Simulation summary

Compound; Symmetry; Case; Method; Remark; Result
underdense amorphous InGaZnO4 of density 5.53 g/cm³; -; "H atom (of a hydroxyl; nearest O at 0.968 and 2.24 Å; its O has Zn at 2.05 Å (which has 4 O), In at 2.16 Å (6 O), In at 2.57 Å (6 O)) at interstitial H (charge +1; as a hydroxyl; nearest metals Zn at 2.4 Å, In at 2.6 Å, In at 2.7 Å, Ga at 2.9 Å and In at 3.4 Å)"; r2SCAN; "such values missed their lab check, which had only other elements; a learned potential made the glass; includes a lasting rearrangement of the glass"; "nuclear quadrupole coupling constant C_Q of ²H 0.296 MHz; η (EFG) 0.01"
silicon; -; Ge on a lattice site neighboring Ga on a lattice site (Ge(Si)–Ga(Si)), charge -1, atom: Ga with 3 Si at 2.38 Å and 1 Ge at 2.42 Å, part of the defect; HSE06 ΔSCF on r2SCAN geometries; "such values missed their lab check, which had only other elements; one k-point can split like atoms by about 0.3 eV"; ΔEB(Ga 2p) relative to Ga_Si (q = -1) 0.03 eV
monoclinic hafnium oxide; -; B dopant on a Hf site (B(Hf)), in its lowest form at each charge; r2SCAN; not checked against measurements; "relaxation volume at charge -1, Fermi level at the top of the valence band 3.3 Å³; trace of the relaxation volume tensor for q = -1, EF at the CBM 2.4 Å³; formation energy shift per percent of tensile biaxial (001) strain, q = -1, at EF = EV -9 meV/%; strain derivative of the defect formation energy under uniaxial tension along [100], charge state -1, Fermi level at the VBM -95 meV/%"
reaction Ru(C2H5)Cp(CO)* → RuCp(CO)* + C2H5* on Ru(0001); -; -; harmonic transition-state theory on r2SCAN+rVV10//rev-vdW-DF2; the same calculation in rev-vdW-DF2 missed its lab check on barriers; "log10(k1/s⁻¹), forward step, T = 200 °C 9.9; log10(k1/s⁻¹), forward step, T = 300 °C 10.5; log10(k1/s⁻¹), forward step, T = 400 °C 10.9; log10 of the reverse rate constant in s⁻¹ at 300 °C, per site at unit coverages 3.7"
amorphous SiO2 surface at a coverage of 4.1 F atoms per nm²; -; "surface Si atom (bonded to 3 O, and to O of the adsorbate; 3.4 Å below the adsorbate-free surface's top heavy atom) beside reacted MeCHO (inserted into a surface Si-O bond), coverage 0.69 per nm²"; r2SCAN on r2SCAN+rVV10 geometries; "one small patch, and a learned potential made the glass; the surface is metastable, as it has a lower form; other products may be lower"; "ground-state Bader charge of Si 3.23 e; Bader charge on Si in the core-hole state, including the charge of the hole 3.49 e"
CH3I/Mo(111); -; -; rev-vdW-DF2; this method missed its lab check; "adsorption energy E_ads (negative = bound) -1.15 eV; ΔEf (vs. CH4(g), HI(g), H2(g)) -0.49 eV"
α-alumina; R-3c; N dopant on an O site (N(O)), charge 0, spin 1/2, about C2 symmetry, nucleus: O with 4 Al at 1.86 to 2.02 Å, 2.69 Å from the atom with the most spin, mean of 2 alike; r2SCAN on HSE06 geometries; -; "¹⁷O NQCC 2.30 MHz; Voronoi spin population of the atom 0.042 electrons"
free pair of neutral argon and iodine atoms; -; lowest electronic state found, classical scattering by the repulsive part of the potential, by centre-of-mass energy; scalar-relativistic ωB97M-V; not checked against measurements; "σm at 100 eV 4.97 Å²; σm at 300 eV 2.91 Å²; σm at 1000 eV 1.44 Å²; σm at 3000 eV 0.694 Å²"
4H-silicon carbide; -; interstitial Fe (Fe(i)), 4H polytype, charge +2; PBEsol; -; "on-site IFC of Fe (softest axis) 21.1 eV/Å²; on-site IFC of Fe (intermediate axis) 27.2 eV/Å²; largest eigenvalue of the on-site force-constant matrix of Fe 27.2 eV/Å²"
the gas-phase oxidative addition MoBr4 + NH3 → MoH(NH2)Br4; -; -; CCSD(T)//ωB97X-D3(BJ); the same calculation in ωB97M-V missed its lab check on transition metals' reaction enthalpies; enthalpy change from reactants to products at 298 K 85.4 kJ mol⁻¹
organosilicate glass (SiCOH) with one methyl group to three Si (modelled as Si30C10O55H30); -; reaction Si-O + HF → Si-F + H-O of one molecule with one Si-O bond, at one 1.61 Å bond picked as typical, with the attacked Si bonded to 4 O, and the leaving O to 2 Si at an angle of 132° to the bond; PBE0-D3(BJ) on r2SCAN+rVV10 geometries; "not checked against measurements; the glass is a bond-switching model"; pre-reactive complex energy relative to the separated reactants (free molecule and empty glass) -0.37 eV
germanium; -; interstitial H neighboring As on a lattice site (H(i)–As(Ge)), in its lowest form at each charge; r2SCAN; -; "lowest principal value of the force dipole tensor at defect charge q = 0 (positive when it dilates the crystal) 1.8 eV; second-largest principal component of the elastic dipole tensor for charge state 0 (positive if the defect expands the lattice) 1.8 eV; highest principal component of the elastic dipole tensor, P_max (charge state 0, positive for expansion of the host) 5.7 eV"
surface reaction SiH3Cl_ads → SiH3_ads + Cl_ads on CoSi2(110), Co/Si termination; -; -; RPBE//rev-vdW-DF2; not checked against measurements; reaction energy E_rxn, non-interacting separate adsorbates -0.76 eV
Al substituting for N in a TiN(001)/monoclinic HfO2(010)/TiN(001) stack carrying 3.7 extra O atoms per nm²; -; 2.4 Å from the electrode's outer plane at interface 1, at a site bonded to 5 Ti, 9.4×10¹³ per cm²; r2SCAN; "one site in one model; the defect moves or rebonds away from this site; includes a wider rearrangement of the stack; not checked against measurements"; formation energy at the electrode's Fermi level (against fcc Al and N2 molecules) 1.90 eV
free-standing (-101) slab of monoclinic (P21/c) ZrO2 with 8 cation layers; -; with 1 NH3 taken up on each face per 35 Å² cell; r2SCAN+rVV10; not checked against measurements; "average bond distance in metal layer 1 counting inward from the surface (mean of top and bottom) 2.125 Å; average bond distance in metal layer 2 counting inward from the surface (mean of top and bottom) 2.142 Å; average bond distance in metal layer 3 counting inward from the surface (mean of top and bottom) 2.146 Å; average bond distance in metal layer 4 counting inward from the surface (mean of top and bottom) 2.144 Å"
clean W(110); -; "bis(ethylcyclopentadienyl)ruthenium adsorbed on a full inhibitor layer of acetic acid (bound by AcOH → C2H3O2* + ½ H2; 7.4 per nm²), 1.48 nm² cell"; r2SCAN+rVV10; not checked against measurements; non-dissociative adsorption energy (negative if bound) -0.60 eV